Computed values

formula; system; theory; remark; result
interstitial H near the interface of pseudomorphic Al0.25Ga0.75As on GaAs(001); 5.6 Å into the Al0.25Ga0.75As from interface 1, bonded to 1 As + 1 Ga at charge +1, bonded to 1 Al at charge -1; hybrid DFT (HSE06); "one site in one model; a metastable level; this method missed its lab check"; "transition level above valence band of GaAs (+1/0) 1.19 eV; transition level below conduction band of GaAs (+1/0) 0.06 eV; transition level above valence band of Al0.25Ga0.75As (+1/0) 1.32 eV; transition level below conduction band of Al0.25Ga0.75As (+1/0) 0.25 eV; transition level above valence band of GaAs (0/-1) 0.17 eV; transition level below conduction band of GaAs (0/-1) 1.08 eV"
threefold-coordinated Ga atom with one dangling bond and three As neighbours, near the interface between HfO2 and GaAs(110); interface 2: lower (110) face of GaAs abutting HfO2, 0.9 Å into GaAs; DFT (r2SCAN); "one site in one model; one charge is only metastable; the same calculation in HSE06 failed its lab check on Si and SiC"; transition level above valence band of GaAs (0/-1) 0.90 eV